According to HSE06 hybrid DFT, neutral niobium on the zirconium site in trigonal HfZrNb2N4 in P3m1 (32-atom supercell, referenced to the pure elements) (remark: doubtful: it includes the strain energy of another functional's geometry) has a formation energy E_f of 1.19 eV. According to vdW-DF3-opt1, a neutral carbon vacancy (site 1 of 2) in monoclinic Hf4Ti2Al3C3 in C2/c (24-atom supercell, referenced to the pure elements) (remark: doubtful: it includes the strain energy of another functional's geometry) has a formation energy E_f of 3.35 eV.